Simulation summary

Calculations on the tantalum nitride TaN [P$\bar{6}$m2, hexagonal] (structure type WC, tensile axis ∥ [10$\bar{1}$0], other σ$_{ij}$ = 0) with r2SCAN meta-GGA yield a volume change (at 1% tensile strain) of 0.6 %, a volume change (at 2.5% tensile strain) of 1.5 %, a volume change (at 5% tensile strain) of 3.2 %, a volume change (at 7.5% tensile strain) of 4.9 %, a volume change (at 10% tensile strain) of 6.8 % and a volume change (at 12.5% tensile strain) of 8.6 %. Calculations on a Zn atom (neighbours O at 1.89, 1.91, 1.98 and 2.09 Å; nearest metal Zn at 2.68 Å) in amorphous phase of InGaZnO$_4$ (3 K/ps quench) (pristine, quenched model 2) with r2SCAN ΔSCF (remark: not checked against measurements; a learned potential made the glass) yield a core-level Zn 2p binding-energy shift (relative to its element's mean in the defect-free film) of -0.47 eV. With r2SCAN + defect scattering theory, we obtain for an Al vacancy (V$_{\mathrm{Al}}$) in Al$_2$Y intermetallic [Fd$\bar{3}$m, cubic] (remark: not checked against measurements) a residual resistivity in the dilute limit of 25.9 μΩ cm per at.%. Calculations on a free-standing (11-20) film of 6 cation layers cut from α (corundum, R-3c) Al2O3 (indexed on a 4.8 × 4.8 × 13.0 Å cell, with 4 HF taken up on each face per 36 Å² cell) with one-shot HSE06 on r2SCAN+rVV10 orbitals and geometries (remark: not checked against measurements; some molecules are loosely bound and turn easily; sensitive to the arrangement of H; the k-mesh can miss a band edge) yield an electron affinity (from the bulk band edge, mean of both faces) of 0.72 eV. Calculations on polar orthorhombic (Pca21) Hf0.5Zr0.5O2 with Mg on 3.12% of the cation sites and compensating vacancies on 1.56% of the O sites ((111) film at -1% biaxial strain, one quasi-random Zr16Hf15MgO63 cell, single domain, axis 1 the long one and 3 along the polarization as counted from fluorite) with r2SCAN meta-GGA (remark: not checked against measurements) yield a piezoelectric constant e33 of -1.36 C/m², a piezoelectric constant e31 of -1.47 C/m², a piezoelectric constant e32 of -1.58 C/m², a piezoelectric constant e15 of -0.24 C/m² and a piezoelectric constant e24 of 0.68 C/m². Calculations on a free-standing (001) film of 6 cation layers cut from monoclinic (P21/c) HfO2 (at -1.5% biaxial strain, bare) with one-shot HSE06 on r2SCAN+rVV10 orbitals and geometries (remark: not checked against measurements; the k-mesh can miss a band edge) yield an electron affinity (from the bulk band edge, mean of both faces) of 2.88 eV. With rev-vdW-DF2, we obtain for EtCpH(ads) on Mo(110) (EtCpH: 1-ethylcyclopentadiene) a zero-point energy change on adsorption of -0.07 eV, a net Bader charge on the adsorbate of -1.04 e, a work function change on adsorption (one adsorbate per 1.12 nm²) of -0.83 eV and a highest harmonic wavenumber of the adsorbate of 3039 cm-1. With B2GP-PLYP-D3(BJ)//ωB97X-D3(BJ), we obtain for the gas-phase dissociative ionization e⁻ + ZnHCl → ZnCl⁺ + H + 2 e⁻ (remark: not checked against measurements) a thermochemical threshold energy at 0 K of 12.20 eV.